Computed values

Calculations on In3Sc6Cd2Mg [No. 12] with DFT (PBEsol) yield an electronic DOS in a window of about ±0.4 eV centered on the Fermi energy of 0.794 states/eV per atom, an arithmetic mean of the Voigt and Reuss shear moduli of 33.56 GPa, an E_VRH of 87.21 GPa, an ω_max(Γ) of the simulation cell of 291.9 cm⁻¹, a Voigt-Reuss-Hill Poisson ratio ν_VRH of 0.299 and a longitudinal wave velocity of the polycrystalline aggregate of 4.594 km/s.
With DFT-LDA, we obtain for a neutral nitrogen monovacancy (VN) in Pd2Ca4N [No. 139] (cell size N_atoms = 35) an electronic DOS in a window of about ±0.4 eV centered on the Fermi energy of 0.457 states/eV per atom.